Calculated properties

Formula	Space group	Case	Method	Remark	Result
(10-12) HfTi₂C₃ surface	P-3m1	-	DFT-r2SCAN	on (10−12), with the saddle 0.04 eV below the gas	energy barrier for dissociating gaseous NH₃ on the surface (r²SCAN) 0.00 eV
(11-20) GaAl₂Ge₂As₃ surface	R3m	-	DFT-r2SCAN	on (11−20), with the saddle 0.76 eV below the gas	energy barrier for dissociating gaseous NH₃ on the surface (r²SCAN) 0.00 eV
(112) Ba₄SrGe₃ surface	I4/mcm	-	DFT-r2SCAN	on (112), with the saddle 0.16 eV below the gas	energy barrier for dissociating gaseous NH₃ on the surface (r²SCAN) 0.00 eV
(010) TiW₂Cr₂Co₅Ge₅ surface	Imm2	-	DFT-r2SCAN	on (010), with the saddle 0.40 eV below the gas	energy barrier for dissociating gaseous NH₃ on the surface (r²SCAN) 0.00 eV
(210) B27 FeB surface	-	-	DFT-r2SCAN	on (210), N next to B and Fe, H to Fe	energy barrier for dissociating gaseous NH₃ on the surface (r²SCAN) 0.34 eV; r2SCAN activation energy for dissociation of adsorbed NH₃ 1.32 eV; energy of the NH₃ dissociation transition state with the r2SCAN functional 0.34 eV
(010) HfCu₆Zn₂Al₂Si₂ surface	Immm	-	DFT-r2SCAN	on the HfZn2Si2 side of (010), with the saddle 0.22 eV below the gas	energy barrier for dissociating gaseous NH₃ on the surface (r²SCAN) 0.00 eV
Al2BiSb	R3m	(11-20) surface	DFT-r2SCAN	on (11−20), with the saddle 0.04 eV below the gas	energy barrier for dissociating gaseous NH₃ on the surface (r²SCAN) 0.00 eV
(12-30) Zn₁₃VO₁₄ surface	P3	-	DFT-r2SCAN	on the Zn6VO7 side of (12−30), with the saddle 0.25 eV below the gas	energy barrier for dissociating gaseous NH₃ on the surface (r²SCAN) 0.00 eV
(100) K₅Tl₃O surface	Immm	-	DFT-r2SCAN	on (100), with the saddle 0.32 eV below the gas	energy barrier for dissociating gaseous NH₃ on the surface (r²SCAN) 0.00 eV
(111) Ca₂AgSi₃ surface	Fmmm	-	DFT-r2SCAN	on (111), N next to Ag and Ca, H to Ca and Si	energy barrier for dissociating gaseous NH₃ on the surface (r²SCAN) 0.19 eV; r2SCAN activation energy for dissociation of adsorbed NH₃ 1.02 eV; energy of the NH₃ dissociation transition state with the r2SCAN functional 0.19 eV
(310) NaY₄GaS₄ surface	I4/m	-	DFT-r2SCAN	on (310), with the saddle 0.26 eV below the gas	energy barrier for dissociating gaseous NH₃ on the surface (r²SCAN) 0.00 eV
(10-1) Ti₅TaC₆ surface	C2/m	-	DFT-r2SCAN	on (10−1), N next to Ti, H to C and Ti	energy barrier for dissociating gaseous NH₃ on the surface (r²SCAN) 0.34 eV; r2SCAN activation energy for dissociation of adsorbed NH₃ 1.23 eV; energy of the NH₃ dissociation transition state with the r2SCAN functional 0.34 eV
(10-11) Ga₄Al₁₂GeAs₁₅ surface	R3m	-	DFT-r2SCAN	on the Al4GeAs3 side of (10−11), with the saddle 0.47 eV below the gas	energy barrier for dissociating gaseous NH₃ on the surface (r²SCAN) 0.00 eV
(100) ScHf₃C₄ surface	Pm-3m	-	DFT-r2SCAN	on the ScHfC2 side of (100), with the saddle 0.16 eV below the gas	energy barrier for dissociating gaseous NH₃ on the surface (r²SCAN) 0.00 eV
(010) Y₅GaSiS₃ surface	Cm	-	DFT-r2SCAN	on (010), with the saddle 0.01 eV below the gas	energy barrier for dissociating gaseous NH₃ on the surface (r²SCAN) 0.00 eV
(310) Sc₅GaS₄ surface	I4/m	-	DFT-r2SCAN	on (310), N next to Sc, H to Ga and Sc	energy barrier for dissociating gaseous NH₃ on the surface (r²SCAN) 0.10 eV; r2SCAN activation energy for dissociation of adsorbed NH₃ 1.03 eV; energy of the NH₃ dissociation transition state with the r2SCAN functional 0.1 eV; dissociative chemisorption energy of NH₃ with fragments on neighbouring sites at the r²SCAN level -0.67 eV
Co2MnGe	Fm-3m	(110) surface	DFT-r2SCAN	on (110), N next to Co and Mn, H to Co	energy barrier for dissociating gaseous NH₃ on the surface (r²SCAN) 0.13 eV; r2SCAN activation energy for dissociation of adsorbed NH₃ 0.90 eV; energy of the NH₃ dissociation transition state with the r2SCAN functional 0.13 eV
(01-12) Ni₃SeS surface	R3	-	DFT-r2SCAN	on the first side of (01−12), next to Ni	energy barrier for dissociating gaseous NH₃ on the surface (r²SCAN) 1.37 eV; r2SCAN activation energy for dissociation of adsorbed NH₃ 2.38 eV; energy of the NH₃ dissociation transition state with the r2SCAN functional 1.37 eV; dissociative chemisorption energy of NH₃ with fragments on neighbouring sites at the r²SCAN level 0.87 eV
(001) HfCu₆Zn₂Ga₄ surface	Immm	-	DFT-r2SCAN	on the HfCu2Ga2 side of (001), with the saddle 0.41 eV below the gas	energy barrier for dissociating gaseous NH₃ on the surface (r²SCAN) 0.00 eV
(11-21) ScCuGe surface	P-62m	-	DFT-r2SCAN	on the CuGe side of (11−21), with the saddle 0.42 eV below the gas	energy barrier for dissociating gaseous NH₃ on the surface (r²SCAN) 0.00 eV
Sc2NSe	R-3m	(10-14) surface	DFT-r2SCAN	on (10−14), with the saddle 0.22 eV below the gas	energy barrier for dissociating gaseous NH₃ on the surface (r²SCAN) 0.00 eV
Sc3O2Se2	R-3m	(10-11) surface	DFT-r2SCAN	on (10−11), N next to Sc, H to O	energy barrier for dissociating gaseous NH₃ on the surface (r²SCAN) 0.09 eV; r2SCAN activation energy for dissociation of adsorbed NH₃ 1.11 eV; energy of the NH₃ dissociation transition state with the r2SCAN functional 0.09 eV
Ca2VN3	C2/c	(010) surface	DFT-r2SCAN	on (010), with the saddle 0.60 eV below the gas	energy barrier for dissociating gaseous NH₃ on the surface (r²SCAN) 0.00 eV
(010) orthorhombic ZnSnN₂ surface	Pna2₁	-	DFT-r2SCAN	on (010), with the saddle 1.43 eV below the gas	energy barrier for dissociating gaseous NH₃ on the surface (r²SCAN) 0.00 eV
(10-1) Y₅GaTe₄ surface	C2/c	-	DFT-r2SCAN	on (10−1), with the saddle 0.12 eV below the gas	energy barrier for dissociating gaseous NH₃ on the surface (r²SCAN) 0.00 eV
Ca2NiSi3	Fmmm	(111) surface	DFT-r2SCAN	on (111), N next to Ca, H to Ca and Ni	energy barrier for dissociating gaseous NH₃ on the surface (r²SCAN) 0.30 eV; r2SCAN activation energy for dissociation of adsorbed NH₃ 1.06 eV; energy of the NH₃ dissociation transition state with the r2SCAN functional 0.3 eV
MgHfBi2	P-3m1	(10-11) surface	DFT-r2SCAN	on (10−11), next to Hf	energy barrier for dissociating gaseous NH₃ on the surface (r²SCAN) 0.24 eV; r2SCAN activation energy for dissociation of adsorbed NH₃ 1.19 eV; energy of the NH₃ dissociation transition state with the r2SCAN functional 0.24 eV
HoNi4Zn	F-43m	(111) surface	DFT-r2SCAN	on the Ni side of (111), with the saddle 0.25 eV below the gas	energy barrier for dissociating gaseous NH₃ on the surface (r²SCAN) 0.00 eV
(001) NbFe₁₀Co₁₆Ni₈Ga₁₃ surface	Pmm2	-	DFT-r2SCAN	on the NbNi4Ga3 side of (001), with the saddle 0.32 eV below the gas	energy barrier for dissociating gaseous NH₃ on the surface (r²SCAN) 0.00 eV
Ca4GeSi	P4/mmm	(101) surface	DFT-r2SCAN	on (101), N next to Ca, H to Ca and Si	energy barrier for dissociating gaseous NH₃ on the surface (r²SCAN) 0.04 eV; r2SCAN activation energy for dissociation of adsorbed NH₃ 0.80 eV; energy of the NH₃ dissociation transition state with the r2SCAN functional 0.04 eV; dissociative chemisorption energy of NH₃ with fragments on neighbouring sites at the r²SCAN level -0.75 eV
(100) Ba₅Sn₃O surface	I4/mcm	-	DFT-r2SCAN	on (100), N next to Ba, H to Ba and Sn	energy barrier for dissociating gaseous NH₃ on the surface (r²SCAN) 0.09 eV; r2SCAN activation energy for dissociation of adsorbed NH₃ 0.82 eV; energy of the NH₃ dissociation transition state with the r2SCAN functional 0.09 eV
(0001) CaSn₃ surface	R-3m	-	DFT-r2SCAN	on (0001), next to Sn	energy barrier for dissociating gaseous NH₃ on the surface (r²SCAN) 0.93 eV; r2SCAN activation energy for dissociation of adsorbed NH₃ 1.42 eV; energy of the NH₃ dissociation transition state with the r2SCAN functional 0.93 eV; dissociative chemisorption energy of NH₃ with fragments on neighbouring sites at the r²SCAN level 0.29 eV